Calculated properties

Compound & Case & Theory & Remark & Ground-state IAO charge of C [e] \\
\hline
SiO2/4H-SiC (polar faces, model 4) & C atom (bonded to 1 H at 1.08 Å and 2 C at 1.27 to 1.52 Å; 1.1 Å from the defect's centre; 0.3 Å into the 4H-SiC from the interface at the Si face (0001) of 4H-SiC) at a regular C-C bond with added O (charge +2; 0.9 Å into the 4H-SiC from the interface at the Si face (0001) of 4H-SiC) in a stack & HSE & one small model of the interface; atoms move off their sites; the passivant doesn't stay bonded at the defect; a bond of the stack has broken; the named bond stays whole, and another breaks & -0.21 \\